Computed values

K2CaCd2S4 (No. 12)
functional: r²SCAN+rVV10
energy above the convex hull: 30 meV atom⁻¹
cohesive energy per atom: 3.48 eV per atom
mass per unit volume: 3.40 g/cm³

Hf2AuB2 (No. 65)
functional: r2SCAN meta-GGA
5d orbital population per Hf atom (occupied states): 3.0
occupied Hf 5d band centre relative to EF: -2.97 eV
5d orbital population per Au atom (occupied states): 9.5
occupied Au 5d band centre relative to EF: -5.21 eV
2p orbital population per B atom (occupied states): 2.6
occupied B 2p band centre relative to EF: -4.22 eV

Hf3Ti2In4 (C2/m)
functional: r2SCAN meta-GGA
dNN(Ti–In): 2.97 Å
dNN(Hf–In): 3.02 Å
dNN(Hf–Ti): 3.02 Å

YZr2InN (No. 123)
functional: r2SCAN meta-GGA
Im ε_inter at ħω = 0.5 eV: 26
Im ε_inter at ħω = 0.75 eV: 20
Im ε_inter at ħω = 1 eV: 19
Im ε_inter at ħω = 1.25 eV: 18
Im ε_inter at ħω = 1.5 eV: 16
Im ε_inter at ħω = 2 eV: 21